{"formula": "SrCaNi(PO4)2", "sg": "No. 2", "xc": "r2SCAN+U", "hole mass (at 2° from [110]) [m_e]": 4.8, "hole mass (at 3° from the normal to the ab plane) [m_e]": 30}
{"formula": "LiWSb2O8", "sg": "No. 65", "xc": "r2SCAN+U", "hole mass (along b) [m_e]": 1.9, "hole mass (along a) [m_e]": 4.2, "hole mass (along c) [m_e]": 12}
{"formula": "TlCrSn2Cl8", "sg": "No. 2", "xc": "r2SCAN+U+rVV10", "hole mass (at 18° from [111]) [m_e]": 0.72, "hole mass (at 23° from [01−1]) [m_e]": 2.4, "hole mass (at 20° from a) [m_e]": 11}
{"formula": "CaGd2B10O19", "sg": "No. 5", "xc": "DFT-r2SCAN", "hole mass (at 21° from [101]) [m_e]": 13, "hole mass (along b) [m_e]": 40}